According to one-shot HSE06 on r2SCAN+rVV10 orbitals and geometries, a free-standing β-Ga₂O₃ (100) slab (C2/m phase) with 6 cation layers (indexed on a 12.2 × 3.0 × 5.8 Å cell, 2×1 cell, with 1 × (O added as a peroxide) on each face per 35 Å² cell) (remark: not checked against measurements) has a surface energy per unit area (mean of both faces, relative to the crystal and free O2 at 0 K) of 1.12 J/m², an energy relative to the bulk β (C2/m) phase and free O2 at 0 K of 206.7 meV per cation, a chemisorption energy per O from O₂ as a peroxo species on the bare film (negative when favoured) of 1.293 eV and a ΔIP vs. bare film (bulk VBM reference, mean of both surfaces) of 0.62 eV.